Calculated properties

We ran DFT (PBEsol) on the (001) surface of TiCuSb (I4/mmm) (20.1 Å film) and found that its electronic DOS in a window of about ±0.2 eV centered on the Fermi energy is 0.663 states/eV per atom.

When the (001) face of Pd8Al (I4/mmm, #139) (slab thickness = 7.7 Å) is calculated with HSE06 hybrid DFT, the electronic DOS in a window of about ±0.2 eV centered on the Fermi energy is 0.704 states/eV per atom.

When a (100) surface slab of TaSiP (approximately 8 Å thick, indexed in the unit cell of the ordered structure) is calculated with HSE06 hybrid DFT, the electronic DOS in a window of about ±0.2 eV centered on the Fermi energy is 0.293 states/eV per atom.

We ran HISS on a (100) film of LaAg2Zn2 (about 8 Å thick (on the ordered crystal's own axes), with Cu for the outermost Ag) (remark: doubtful) and found that its electronic DOS in a window of about ±0.2 eV centered on the Fermi energy is 0.425 states/eV per atom.

When a (0001) surface slab of V2Ru (thickness ≈ 13 Å, indexed as {111} in the underlying cubic cell, Cr substituted for the outermost V) is calculated with DFT-LDA, the electronic DOS in a window of about ±0.2 eV centered on the Fermi energy is 0.846 states/eV per atom.

We ran DFT-LDA on Ca2Zn3Al (Cm, #8) and found that its electronic DOS in a window of about ±0.2 eV centered on the Fermi energy is 0.474 states/eV per atom.

We ran HSE06 hybrid DFT on a (10-10) surface slab of Ca3Mg3In2Ga (thickness ≈ 14 Å, indices referred to the ordered cell, Ba substituted for the outermost Ca) (remark: doubtful) and found that its electronic DOS in a window of about ±0.2 eV centered on the Fermi energy is 0.496 states/eV per atom.

We ran DFT (PBEsol) on the (100) face of Ti2Si (I4/mcm, #140) (slab thickness = 9.1 Å) and found that its electronic DOS in a window of about ±0.2 eV centered on the Fermi energy is 0.888 states/eV per atom.